First-principles data

At the r2SCAN with semicore states level, an O atom (bonded to 3 In and 1 Zn at 2.10 to 2.27 Å) in amorphous InGaZnO4 (cooled at 270 K/ps) (defect-free, quenched sample 1) (remark: such values missed their lab check; a learned potential made the glass) shows an electric quadrupole coupling constant C_Q of the O-17 nucleus of -3.24 MHz.